| Formula | Symmetry | Method | Average electron effective mass [mₑ] |
|---|---|---|---|
| orthorhombic nitric acid monohydrate | Pna21, #33 | r2SCAN+rVV10 | 6.10 |
| monoclinic Rb5KCl6 | C2/m, #12 | r2SCAN+rVV10 | 0.44 |
| trigonal HfVAt6 | P-31m, #162 | r2SCAN+rVV10 | 1.70 |
| orthorhombic C8H6ClNO2 | P212121, #19 | r2SCAN+rVV10 | 7.50 |
| orthorhombic C7H9N | Fdd2, #43 | r2SCAN+rVV10 | 4.40 |
| orthorhombic TlBaBr3 | Cmcm, #63 | r2SCAN+rVV10 | 0.61 |
| monoclinic hafnium trisulfide | P21/m, #11 | r2SCAN+rVV10 | 0.66 |
| orthorhombic RbTlAu2I4 | I222, #23 | r2SCAN+rVV10 | 1.00 |
| tetragonal SrGeN2 | I-42d, #122 | r2SCAN | 0.31 |
| triclinic CsFe2PdBr8 | P1, #1 | r2SCAN+U+rVV10 | 2.10 |
| monoclinic Ca2MnBr6 | C2/m, #12 | r2SCAN+U+rVV10 | 2.00 |
| trigonal CsLiPtBr6 | P312, #149 | r2SCAN+rVV10 | 5.30 |
| Ca2ZnMnO5 | Cmc21 | r2SCAN+U | 1.20 |
| monoclinic Ba2Sn(OH)8 | P21/c, #14 | r2SCAN | 0.47 |
| monoclinic Ca3Cr2Si4O14 | C2/c, #15 | r2SCAN+U | 14.00 |
| orthorhombic Ba3Ca4Sn4 | Immm, #71 | r2SCAN | 0.38 |